{"formula": "ordered CuIn₀.₂₅Ga₀.₇₅O₂", "sg": "P3̄m1", "xc": "DFT-PBEsol", "unit-cell parameter a [Å]": 3.050, "lattice parameter c [Å]": 22.96}
{"formula": "PtSSe", "sg": "P3m1", "case": "point defect Cl_{Se} (site 3 of 4), 1 of 12 replaced", "xc": "rev-vdW-DF2", "unit-cell parameter a [Å]": 3.677, "lattice parameter c [Å]": 19.86, "average distance from the dopant site to its 3 nearest neighbors [Å]": 2.570, "volumetric strain based on volume per atom [%]": 0.120}